First-principles data

OH-terminated α-cristobalite SiO₂(101) bearing 4.9 single Si–OH groups per square nanometer, C atom (in a molecule with no bond to the surface; bonded to 3 H and Si; one of 3 alike) of intact adsorbed SiMe3(OEt), surface coverage 0.61 nm⁻² / HSE06 ΔSCF on r²SCAN+rVV10 geometries (remark: not checked against measurements) / core-level C 1s binding-energy shift (relative to C bonded to 3 H and Si in gaseous SiMe3(OEt)): -0.11 eV